Computed values

| compound | space group | system | experiment | method | result |
|---|---|---|---|---|---|
| orthorhombic barium titanium tin oxide (Ba2TiSnO6) | Pmm2 | - | - | HSE06 | calculated widest gap near the Fermi level 3.746 eV; calculated gap between filled and empty levels 3.746 eV |
| Cd3SbBr3 | Pm | Hg substituting for Cd (site 1 of 3), 1 in 12 | - | r2SCAN | calculated widest gap near the Fermi level 1.068 eV; calculated gap between filled and empty levels 1.068 eV |
| orthorhombic yttrium copper sulfide (YCuS2) | Pnma | selenium replacing sulfur (4-fold site), substituted fraction x = 1/16 | - | HSE06 | calculated widest gap near the Fermi level 2.632 eV; calculated gap between filled and empty levels 2.632 eV |
| KCuH2 | C2/m | - | - | rMS-RPBEl | calculated widest gap near the Fermi level 1.612 eV; calculated gap between filled and empty levels 1.612 eV |
| InAl5As6 | C2 | Mg substituting for In, 1 in 4 | - | HSE06 | calculated widest gap near the Fermi level 2.018 eV; calculated gap between filled and empty levels 0.000 eV |
| monoclinic InVO4 | C2/m | Ir substituting for V (site 1 of 2), 1 in 4 | - | HSE06 | calculated widest gap near the Fermi level 2.518 eV; calculated gap between filled and empty levels 2.518 eV; net spin moment of the cell 2 μB |
| cubic Mg6SiO8 | Fm-3m | neutral oxygen-site vacancy (6-fold site), supercell of 60 atoms | - | DD-RSH-CAM | calculated widest gap near the Fermi level 5.488 eV; calculated gap between filled and empty levels 5.488 eV |
| anti-bixbyite Mg3N2 | - | - | band gap 2.8 eV (anti-bixbyite) | HSE06 | calculated widest gap near the Fermi level 2.776 eV; calculated gap between filled and empty levels 2.776 eV |